Calculated properties

With PBEsol with a finer k-mesh on r2SCAN+rVV10 geometries, we obtain for a shorted capacitor of wurtzite Al0.67Sc0.33N (0001) between Al(111) electrodes (8 cation planes thick, ordered alloy with zigzag chains of the rarer cation, fcc Al strained to fit the film, abrupt single-domain model, with 2/3 N added for each outermost cation at its top interface, polarized toward the top interface) (remark: the same calculation in HSE06 missed its lab check; an electrode reconstructed) an electron barrier (interface that the polarization points away from) of 0.73 eV, an electron barrier (interface that the polarization points toward) of 0.74 eV, a hole barrier (interface that the polarization points away from) of 2.14 eV and a hole barrier (interface that the polarization points toward) of 2.13 eV.
With PBEsol with a finer k-mesh on r2SCAN+rVV10 geometries, we obtain for a shorted capacitor of wurtzite Al0.75Sc0.25N (0001) between Cr(111) electrodes (8 cation planes thick, ordered alloy with zigzag chains of the rarer cation, bcc Cr strained to fit the film, abrupt single-domain model) (remark: the same calculation in HSE06 missed its lab check; the electrode is strained by up to 7.1%; an electrode reconstructed; sensitive to spin) an electron barrier (interface that the polarization points away from) of 1.37 eV, an electron barrier (interface that the polarization points toward) of 1.43 eV, a hole barrier (interface that the polarization points away from) of 2.12 eV and a hole barrier (interface that the polarization points toward) of 2.07 eV.
Calculations on a short-circuited SrRuO₃/PbTiO₃/SrRuO₃ (001) capacitor with a tetragonal P4mm film and SrO-terminated electrodes (21 cation layers, TiO₂-terminated, cubic perovskite SrRuO₃ strained to match the film, abrupt interfaces, single domain) with PBEsol with a finer k-mesh on r2SCAN+rVV10 geometries (remark: the same calculation in HSE06 missed its lab check; sensitive to spin; carriers spilled into the film in r2SCAN+rVV10, so barriers and fields reflect a pinned band edge, not the interface) yield an electron barrier (interface that the polarization points away from) of 1.24 eV, an electron barrier (interface that the polarization points toward) of -0.14 eV, a hole barrier (interface that the polarization points away from) of 0.35 eV and a hole barrier (interface that the polarization points toward) of 1.74 eV.
With HSE06 band edges on the r2SCAN+rVV10 line-up, we obtain for a shorted capacitor of polar (Pca21) ZrO2 (111) between Ru(0001) electrodes (6 cation planes thick, hcp Ru strained to fit the film, abrupt single-domain model, polarization counted from cubic fluorite) (remark: this method missed its lab check) an electron barrier (interface that the polarization points away from) of 2.04 eV, an electron barrier (interface that the polarization points toward) of 2.27 eV, a hole barrier (interface that the polarization points away from) of 3.47 eV and a hole barrier (interface that the polarization points toward) of 3.25 eV.
Calculations on (0001)-oriented wurtzite Al₀.₆₇Sc₀.₃₃N between shorted (111)-oriented platinum electrodes (8 cation planes thick, ordered alloy with zigzag chains of the rarer cation, fcc Pt strained to fit the film, abrupt single-domain model, with 1/3 N added for each outermost cation at its top interface, polarized away from the top interface) with RPBE on r2SCAN+rVV10 geometries (remark: the same calculation in HSE06 missed its lab check) yield an electron barrier (interface that the polarization points away from) of 2.02 eV, an electron barrier (interface that the polarization points toward) of 1.90 eV, a hole barrier (interface that the polarization points away from) of 0.93 eV and a hole barrier (interface that the polarization points toward) of 1.04 eV.
Calculations on a ferroelectric Pca2_1 Hf₀.₅Zr₀.₅O₂(001) film sandwiched between Zr(0001) electrodes under short-circuit conditions (8 cation layers, ordered alloy, hcp Zr strained to match the film, abrupt interfaces, single domain, polarization referenced to cubic fluorite) with TASK on r2SCAN+rVV10 geometries (remark: the same calculation in HSE06 missed its lab check; the electrode is strained by up to 6.6%; an electrode reconstructed) yield an electron barrier (interface that the polarization points away from) of 1.18 eV, an electron barrier (interface that the polarization points toward) of 1.59 eV, a hole barrier (interface that the polarization points away from) of 4.16 eV and a hole barrier (interface that the polarization points toward) of 3.74 eV.
With PBEsol on r2SCAN+rVV10 geometries, we obtain for a wurtzite-type AlN(0001) capacitor with N-terminated TiN(111) electrodes at zero bias (tFE = 8 cation layers, TiN (rock salt) strained to the FE, abrupt interfaces, single domain) (remark: the same calculation in HSE06 missed its lab check; an electrode reconstructed; sensitive to the k-mesh) an electron barrier (interface that the polarization points away from) of 2.38 eV, an electron barrier (interface that the polarization points toward) of 2.74 eV, a hole barrier (interface that the polarization points away from) of 1.85 eV and a hole barrier (interface that the polarization points toward) of 1.49 eV.
With LDA on r2SCAN+rVV10 geometries, we obtain for a (001)-oriented ferroelectric PbTiO₃ film (P4mm) sandwiched between short-circuited iridium-terminated IrAl(001) electrodes (16 cation planes thick, ending in TiO2 below and PbO above, CsCl-type IrAl strained to fit the film, abrupt single-domain model, polarized away from the top interface) (remark: the same calculation in HSE06 missed its lab check; the electrode is strained by up to 8.3%; carriers spilled into the film in r2SCAN+rVV10, so barriers and fields reflect a pinned band edge, not the interface) an electron barrier (interface that the polarization points away from) of 0.50 eV, an electron barrier (interface that the polarization points toward) of -0.25 eV, a hole barrier (interface that the polarization points away from) of 1.10 eV and a hole barrier (interface that the polarization points toward) of 1.85 eV.
With LDA on r2SCAN+rVV10 geometries, we obtain for a ferroelectric Pca2_1 Hf₀.₅Zr₀.₅O₂(001) film sandwiched between W(110) electrodes under short-circuit conditions (8 cation planes thick, ordered alloy, bcc W strained to fit the film, abrupt single-domain model, polarization counted from cubic fluorite, with 1/6 O removed for each outermost cation at its top interface, polarized away from the top interface) (remark: the same calculation in HSE06 missed its lab check) an electron barrier (interface that the polarization points away from) of 1.27 eV, an electron barrier (interface that the polarization points toward) of 1.55 eV, a hole barrier (interface that the polarization points away from) of 2.73 eV and a hole barrier (interface that the polarization points toward) of 2.45 eV.
With TASK on r2SCAN+rVV10 geometries, we obtain for a (001)-oriented ferroelectric KNbO₃ film (P4mm) sandwiched between short-circuited iridium-terminated IrAl(001) electrodes (17 cation planes with NbO₂ outermost, IrAl (structure type CsCl) strained to the film's in-plane cell, sharp-interface monodomain model) (remark: the same calculation in HSE06 missed its lab check; the electrode is strained by up to 6.1%; sensitive to the k-mesh; carriers spilled into the film in r2SCAN+rVV10, so barriers and fields reflect a pinned band edge, not the interface) an electron barrier (interface that the polarization points away from) of 0.23 eV, an electron barrier (interface that the polarization points toward) of -0.56 eV, a hole barrier (interface that the polarization points away from) of 2.21 eV and a hole barrier (interface that the polarization points toward) of 2.99 eV.
With PBEsol with a finer k-mesh on r2SCAN+rVV10 geometries, we obtain for a ferroelectric Pca2_1 ZrO₂(001) film sandwiched between Ag(111) electrodes under short-circuit conditions (single-domain slab with 8 cation planes, fcc silver strained to fit it, atomically abrupt interfaces, polarization measured from the cubic fluorite structure) (remark: the same calculation in HSE06 missed its lab check; the electrode is strained by up to 5.3%) an electron barrier (interface that the polarization points away from) of 1.84 eV, an electron barrier (interface that the polarization points toward) of 1.68 eV, a hole barrier (interface that the polarization points away from) of 2.07 eV and a hole barrier (interface that the polarization points toward) of 2.23 eV.
Calculations on a shorted capacitor of polar (Pca21) Hf0.5Zr0.5O2 (001) between C-ended TaC(111) electrodes (8 cation planes thick, ordered alloy, rock-salt TaC strained to fit the film, single domain, polarization counted from cubic fluorite) with LDA on r2SCAN+rVV10 geometries (remark: the same calculation in HSE06 missed its lab check; an electrode reconstructed; an interface reacted) yield an electron barrier (interface that the polarization points away from) of 1.86 eV, an electron barrier (interface that the polarization points toward) of 2.04 eV, a hole barrier (interface that the polarization points away from) of 2.19 eV and a hole barrier (interface that the polarization points toward) of 2.00 eV.